In₃Ga₅As₈ in R3m, R3m order with 12% unlike pairs by WC (remark: doubtful: it includes the strain energy of another functional's geometry) → E − E(R3m order, 38% unlike pairs) -0.619 meV per atom